At the AM05 level, Mg2N2Sr [P-3m1, trigonal] (+1.5% strain applied along the [1-100] axis) shows a cell volume per atom of 14.4 A^3/atom.
According to r2SCAN, ZrPtNi4 [F-43m] (at 2.5 GPa) has a cell volume per atom of 12.5 A^3/atom.